Calculated properties

Within Boltzmann equation in PET-MAD, on a structure that the potential relaxed and DFT didn't, PtHfO4 (Cmmm, No. 65) (temperature: 300) is found to have an average lattice thermal conductivity at 300 K from the Boltzmann transport equation with a machine-learned potential of 42.37 W/(m K), a BTE-calculated κ_latt in the direction of easiest heat flow at 300 K (ML interatomic potential) of 64.54 W/(m K), a lowest principal lattice thermal conductivity (LTC) at 300 K from a phonon BTE calculation with a machine learning potential (MLP) of 26.87 W/(m K), a MLIP-based Boltzmann-transport lattice thermal conductivity anisotropy (highest/lowest direction) at 300 K of 2.40, an isotopically pure mean κL at 300 K (MLIP, BTE) of 42.77 W/(m K) and an average phonon linewidth-to-frequency ratio at 300 K from the Boltzmann transport equation with a machine-learned interatomic potential of 0.79 %.

Within Boltzmann equation in PET-MAD, on a structure that the potential relaxed and DFT didn't, Be2SiO4 (I-42d) (temperature: 300) is found to have an average lattice thermal conductivity at 300 K from the Boltzmann transport equation with a machine-learned potential of 88.91 W/(m K), a BTE-calculated κ_latt in the direction of easiest heat flow at 300 K (ML interatomic potential) of 89.83 W/(m K), a lowest principal lattice thermal conductivity (LTC) at 300 K from a phonon BTE calculation with a machine learning potential (MLP) of 87.06 W/(m K), a MLIP-based Boltzmann-transport lattice thermal conductivity anisotropy (highest/lowest direction) at 300 K of 1.03, an isotopically pure mean κL at 300 K (MLIP, BTE) of 90.12 W/(m K) and an average phonon linewidth-to-frequency ratio at 300 K from the Boltzmann transport equation with a machine-learned interatomic potential of 0.29 %.